## In2ScBN4 in Cm
DFT (LDA) results
average volume per atom: 12.2 A^3/atom

## ordered Hf0.25Ti0.75O2 in Cm, -1.2% isotropic strain within the (010) plane
DFT-PBEsol results
average volume per atom: 12.3 A^3/atom

## zirconium ditelluride in P-3m1
DFT (LDA) results
average volume per atom: 27.7 A^3/atom

## RbAlPBr in Cc, +0.5% isotropic strain within the (100) plane
vdW-DF-C09 results
average volume per atom: 29.9 A^3/atom